First-principles data

| formula | symmetry | system | functional | shortest interatomic distance d(Si–C) at the highest stress for pairs that were neighbours before straining [Å] | d_max(Si–C) at peak stress over pairs that are neighbors at zero strain [Å] |
|---|---|---|---|---|---|
| SiC | F-43m | in compression along [111], other stresses relaxed | r²SCAN | 1.73 | 1.88 |